First-principles data

Task: estimate the DFT (r2SCAN) result for Mg5ZrTa2N8 (magnesium zirconium tantalum nitride) in P1.
Answer: density 6.68 g/cm³, energy above competing phases 5 meV/atom and cohesive energy 5.67 eV/atom

Task: estimate the r2SCAN+rVV10 result for the (10-10) surface of NaPbP (sodium lead phosphide) in P63mc.
Answer: surface energy 0.66 J/m2